| Crystal | Symmetry | Case | Functional | Remark | Result |
|---|---|---|---|---|---|
| (310)-oriented CuAl surface | C2/m | outer planes as cut: Cu/Al2/Al/Cu at depths of 0.0/0.4/0.5/0.9 Å, axes: 12.1 × 4.1 × 6.9 Å | rev-vdW-DF2 | not checked against measurements | work function 4.61 eV |
| rhombohedral lanthanum aluminate | - | As-for-Al substitution, with the pure elements as reservoirs | DFT-HSE06 | not checked against measurements | formation energy ΔEf with the Fermi level at the center of the bandgap 5.91 eV; preferred defect charge q with the electron chemical potential at mid-gap 2 e; defect formation energy ΔHD,q (q = +2, EF = EV) 0.49 eV; defect formation energy ΔHD,q (q = 0, EF = EV) 8.07 eV |